First-principles data

formula & space group & system & method & remark & result \\
\hline
KPt2Se3 & R-3m & - & HSE06 hybrid DFT & - & theoretical smallest direct gap 1.625 eV \\
Hg3Zn4Se7 & I-4m2 & - & Stillinger-Weber (force field) & - & elastic constant C44 24.17 GPa; Poisson's ratio (Hill average) 0.328; longitudinal speed of sound in a polycrystal 3.644 km/s; transverse speed of sound in a polycrystal 1.842 km/s; elastic Debye temperature 210.4 K \\
LiS8 & C2/m & - & r2SCAN+D3(BJ) & - & density of states within about 0.4 eV of the Fermi level 0.251 states/eV per atom; highest zone-centre vibration of the computed cell 715.4 cm⁻¹ \\
LaAu5 & F-43m & - & PET-MAD-S 1.6 (machine-learned potential) & - & longitudinal speed of sound in a polycrystal 2.977 km/s; transverse speed of sound in a polycrystal 1.063 km/s; elastic Debye temperature 131.3 K \\
Sn3GeS2Se6 & P3m1 & uniaxial strain ε = +1.2% along [1-100] & r2SCAN+D3(BJ) & - & energy relative to the unstrained cell 1.152 meV/atom; uniaxial stress, positive in tension 1.246 GPa \\
CsZnAlF6 & P312 & - & r2SCAN meta-GGA & - & lowest optical phonon at the zone centre (negative if imaginary) 58.86 cm⁻¹; mean electronic relative permittivity 1.964; long-wavelength refractive index (mean over directions) 1.401; birefringence (extraordinary less ordinary index) -0.011 \\
CoRh & Amm2 & - & DFT (PBEsol) & - & volume 12.2 Å³/atom \\
Mn2FePb & F-43m & - & r2SCAN+rVV10 & not the ground state & net moment 2.53 μB/atom \\
K3SbTe4 & I-43m & - & DFT-LDA & - & volume 34.2 Å³/atom \\
NaYAs2O7 & C2 & uniaxial strain ε = -1% along [100] & DFT (PBEsol) & - & energy relative to the unstrained cell 0.373 meV/atom; uniaxial stress, positive in tension -0.825 GPa \\
InTaO4 & C2/m & - & RS-DDH & - & theoretical band gap 5.98 eV \\
Cu2NbAs2 & P-3m1 & - & HSE06 hybrid DFT & - & bulk modulus 128 GPa \\
Li3LuBr6 & R3 & - & DFT (PBEsol) & - & lowest optical phonon at the zone centre (negative if imaginary) 56.76 cm⁻¹; mean electronic relative permittivity 3.692; long-wavelength refractive index (mean over directions) 1.922; birefringence (extraordinary less ordinary index) 0.009 \\
Rb2NaLiTe2 & P-4m2 & - & r2SCAN meta-GGA & - & volume 35.3 Å³/atom \\
MoRu5Al4 & P4/mmm & - & DFT (PBEsol) & - & lowest optical phonon at the zone centre (negative if imaginary) 81.10 cm⁻¹ \\
Ir3Au & R-3m & biaxial ε_∥ = -1%, (0001) plane & r2SCAN meta-GGA & - & density of states within about 0.2 eV of the Fermi level 0.863 states/eV per atom; mean Fermi velocity 5.537 10⁵ m/s; energy relative to the unstrained cell 5.977 meV/atom; mean in-plane stress, positive in tension -6.652 GPa \\
Pt2Mo-type VNi2 & Immm & -1.6% biaxial strain in the (010) plane & r2SCAN meta-GGA & - & lowest optical phonon at the zone centre (negative if imaginary) 182.6 cm⁻¹ \\
Zr4CuZn & P4/mmm & - & MACE-MPA-0 (machine-learned potential) & - & volume 20.0 Å³/atom \\
Y3RhIn2Al3 & P-62m & - & SevenNet-l3i5 (machine-learned potential) & - & elastic constant C44 40.07 GPa; Poisson's ratio (Hill average) 0.319; longitudinal speed of sound in a polycrystal 4.500 km/s; transverse speed of sound in a polycrystal 2.320 km/s; elastic Debye temperature 276.2 K \\
Ti2S2SeTe & P3m1 & lattice fixed to that of Hf2S2SeTe & r2SCAN+D3(BJ) & - & lowest optical phonon at the zone centre (negative if imaginary) -59.12 cm⁻¹ \\
Ti3Se2 & I4/mmm & - & rVV10 & - & density of states within about 0.4 eV of the Fermi level 0.664 states/eV per atom; highest zone-centre vibration of the computed cell 312.5 cm⁻¹ \\
MgIrNi2C & P4/mmm & - & PET-OMat-S (machine-learned potential) & - & bulk modulus 188 GPa \\
ScTiNi2 & P4/mmm & - & DFT (PBEsol) & - & density of states within about 0.2 eV of the Fermi level 0.978 states/eV per atom; mean Fermi velocity 3.249 10⁵ m/s; Drude plasma energy (mean over directions) 4.973 eV; Drude plasma energy (in the basal plane) 5.433 eV; Drude plasma energy (along c) 3.894 eV; resistivity times mean free path, ρλ (mean over directions) 7.558 10⁻¹⁶ Ω m² \\
ZnCdAl2Cl8 & P1 & - & SevenNet-l3i5+D3(BJ) (machine-learned potential) & - & bulk modulus 9 GPa \\